Calculated properties

| Crystal | Case | Functional | Remark | Adsorption energy difference from the bare surface (positive if weaker) [eV] |
|---|---|---|---|---|
| C<sub>2</sub>H<sub>5</sub>/Rh(111) precovered with hfac at a density of 1.3 nm⁻² | 1.57 nm² cell, hfac: hexafluoroacetylacetonate | optB88-vdW//rev-vdW-DF2 | the same calculation in rev-vdW-DF2 missed its lab check on clean surfaces; the clean surface's cell may differ in width | -0.22 |
| SiH2I adsorbed on Co/Si-terminated CoSi(100) precovered with 1.9 (EtCp) per nm² | 1.56 nm² cell | RPBE//rev-vdW-DF2 | the same calculation in rev-vdW-DF2 missed its lab check on clean surfaces; the clean surface's cell may differ in width | 0.10 |
| chd adsorbed on Ru(0001) precovered with 1.9 (Cp) per nm² | 1.59 nm² cell, chd: 1,3-cyclohexadiene | optB88-vdW//rev-vdW-DF2 | the same calculation in rev-vdW-DF2 missed its lab check on clean surfaces; the clean surface's cell may differ in width | 0.37 |
| NH<sub>3</sub> adsorbate on molybdenum (321) with ethylbenzene preadsorbed at an areal density of 1.2 nm⁻² | 1.67 nm² cell, PhEt: ethylbenzene | r²SCAN+rVV10//rev-vdW-DF2 | the same calculation in rev-vdW-DF2 missed its lab check on clean surfaces; the clean surface's cell may differ in width | 0.20 |
| SiH3 adsorbed on Ni/Si-terminated NiSi(111) precovered with 1.9 dmap per nm² | 1.54 nm² cell, dmap: 1-dimethylamino-2-propoxide | rev-vdW-DF2 | this method missed its lab check on clean surfaces; the layer has a lower arrangement that the search missed; the clean surface's cell may differ in width | 0.00 |
| HCO adsorbed on Ir(211) precovered with 1.6 acac per nm² | 1.82 nm² cell, acac: acetylacetonate | RPBE//rev-vdW-DF2 | the same calculation in rev-vdW-DF2 missed its lab check on clean surfaces; the layer has a lower arrangement that the search missed; the search may have missed a lower arrangement of the layer; the clean surface's cell may differ in width | 0.07 |
| CO on Si-terminated NiSi<sub>2</sub>(111) with 10.4 preadsorbed Si atoms per nm² | 1.15 nm² cell | RPBE//rev-vdW-DF2 | the same calculation in rev-vdW-DF2 missed its lab check on clean surfaces; it binds differently on the clean surface | 0.16 |
| HBr on Si-terminated Mo<sub>3</sub>Si(110) with 7.4 Br atoms per nm² preadsorbed | 1.35 nm² cell | rev-vdW-DF2 | this method missed its lab check on clean surfaces; an adsorbed state may be short-lived; it binds differently on the clean surface | 0.11 |
| Al(C2H5)3 adsorbed on Al/Sc-terminated Al3Sc(111) precovered with 3.4 N(CH3)2 per nm² | 1.16 nm² cell | r²SCAN+rVV10//rev-vdW-DF2 | the same calculation in rev-vdW-DF2 missed its lab check on clean surfaces; it binds differently on the clean surface | 0.86 |
| RhCl3 adsorbed on the Cl-precovered (5.9 nm⁻²), Al/Rh-terminated RhAl(110) surface | simulation cell of 1.01 nm² in the surface plane | RPBE//rev-vdW-DF2 | the same calculation in rev-vdW-DF2 missed its lab check on clean surfaces; an adsorbed state may be short-lived; it may split as it lands | 1.83 |
| SiCl<sub>4</sub> adsorbed on the silicon-terminated (112) face of tetragonal MoSi<sub>2</sub> already covered with 19.4 molybdenum atoms per square nanometer | 1.24 nm² cell | r²SCAN+rVV10//rev-vdW-DF2 | the same calculation in rev-vdW-DF2 missed its lab check on clean surfaces; an adsorbed state may be short-lived; it may split as it lands; it binds differently on the clean surface | -0.72 |
| SiH<sub>2</sub>Cl<sub>2</sub> adsorbed on the silicon-terminated (112) face of tetragonal WSi<sub>2</sub> already covered with 18.5 tungsten atoms per square nanometer | 1.24 nm² cell | rev-vdW-DF2 | this method missed its lab check on clean surfaces; the surface itself rearranges; an adsorbed state may be short-lived; it may split as it lands; the layer is metastable; it binds differently on the clean surface | -3.46 |
| SiH3N(CH3)2 adsorbed on Si-terminated CoSi2(111) precovered with 5.4 Co per nm² | 1.12 nm² cell | r²SCAN+rVV10//rev-vdW-DF2 | the same calculation in rev-vdW-DF2 missed its lab check on clean surfaces; may include the slab's own magnetism; an adsorbed state may be short-lived; it may split as it lands; it binds differently on the clean surface | -1.93 |
| Al(C<sub>2</sub>H<sub>5</sub>)<sub>3</sub> on Al-terminated Al<sub>3</sub>Ta(110) with 2.9 preadsorbed N(CH<sub>3</sub>)<sub>2</sub> per nm² | 1.4 nm² cell | r²SCAN+rVV10//rev-vdW-DF2 | the same calculation in rev-vdW-DF2 missed its lab check on clean surfaces; it may split as it lands; an adsorbed state may be short-lived; it binds differently on the clean surface | 0.95 |
| CH3 adsorbed on Al-terminated θ-CuAl2(001) precovered with 1.1 iPr-amd per nm² | 1.83 nm² cell, iPr-amd: N,N'-diisopropylacetamidinate | r²SCAN+rVV10//rev-vdW-DF2 | the same calculation in rev-vdW-DF2 missed its lab check on clean surfaces; the clean surface's cell may differ in width | -0.04 |
| SiH<sub>3</sub>N(CH<sub>3</sub>)<sub>2</sub> on the Si-terminated RhSi(011) surface (MnP type, axes b < a < c) with a precoverage of 10.1 F per nm² | 1.58 nm² cell | optB88-vdW//rev-vdW-DF2 | the same calculation in rev-vdW-DF2 missed its lab check on clean surfaces; the surface itself rearranges; the layer rearranges into a lower form than its reference; it may split as it lands; an adsorbed state may be short-lived; the layer has a lower arrangement that the search missed; may include a further rebuilding of the surface; it binds differently on the clean surface | 0.65 |
| AlH(CH<sub>3</sub>) adsorbed on the Al/Ni-terminated (110) surface of NiAl precovered with 2.4 dmap per nm² | 1.64 nm² cell, dmap: 1-dimethylamino-2-propoxide | RPBE//rev-vdW-DF2 | the same calculation in rev-vdW-DF2 missed its lab check on clean surfaces; the layer has a lower arrangement that the search missed; the clean surface's cell may differ in width | -0.53 |